Compound  Symmetry  Functional  Remark  Result
Sc3SnB  Pm-3m  DFT-r2SCAN  -  lightness in the CIE L*a*b* color space 74; a* (CIELAB colour) 1; color parameter b* -4; metric chroma C*ab 4
CaCu2ZnGa  Imm2  DFT-r2SCAN  metallic, and in good metals electrons carry most of the heat  bulk/shear modulus ratio 4.62; compressional wave velocity 4.12 km/s; shear sound velocity 1.69 km/s; mean sound velocity vm 1.91 km/s; TD 219 K; minimum lattice thermal conductivity κ_min 0.62 W m-1 K-1